DFT results

ZrSnSe4 in Cmc21, sheet, 3 layers
functional: LDA
computed band gap: 0.5 eV